1. a-SiO2 with 4.1 OH/nm², etch step (*O)2Si(OH)2 + HF(g) + HF(g) → (*O)SiF(OH)2 + *OH + HF(g) (HF breaking the Si-O back bond, with a second HF as the proton's relay), Si site, starting Si-O bonds (Å): 1.60, 1.63, 1.64, 1.64, cell 1.45 nm²: ωB97M-V//r2SCAN+rVV10 (remark: r2SCAN+rVV10 missed its lab check on barriers; a higher saddle may lie on the way; one patch of a glass that a learned potential made; one site of one small amorphous model; the surface is metastable, as it has a lower form) barrier height measured from the adsorbed state 1.49 eV, apparent activation barrier relative to the separated reactants 0.15 eV, reverse activation barrier relative to the adsorbed products 0.84 eV
2. β-Si3N4(10-10) (NH2: 4.5 nm⁻², NH: 4.5 nm⁻²), etch step (*N)SiF3 + HF(g) + NH3(g) → *NH + NH3(g) + SiF4(g) (HF breaking the last Si-N back bond, with NH3 as the proton's relay; once the site has reacted with 2 HF; the site also has a dative bond to *NH2), 1.32 nm² surface cell: HSE06-D3(BJ)//r2SCAN+rVV10 (remark: r2SCAN+rVV10 missed its lab check on barriers) barrier height ΔE‡ above the adsorbed pre-reaction complex 1.08 eV, transition state energy E_TS referenced to the free reactants -0.41 eV, E_a,rev (from adsorbed products) 1.46 eV, overall E_a (max. rise from any state to a later one, incl. desorption) 1.64 eV
3. Ge(100)(2×1)-I, one I atop each dimer atom, etch step (*Ge)2(*GeI)GeI + H2O(g) → (*Ge)2GeI(OH) + *GeHI (H2O breaking the Ge-Ge dimer bond), 1.28 nm² surface cell: rev-vdW-DF2//r2SCAN+rVV10 (remark: r2SCAN+rVV10 missed its lab check on barriers) barrier height measured from the adsorbed state 1.99 eV, apparent activation barrier relative to the separated reactants 1.84 eV, reverse barrier 0.70 eV